Computed values

Within BEEF-vdW, BaRhSi₃ (space group Fmm2) is found to have a volume per atom of 19.6 Å^3/atom.
Within PET-MAD-S 1.6 (machine-learned potential), K₂CaCdSb₂ (space group P-4m2) is found to have a volume per atom of 34.7 Å^3/atom.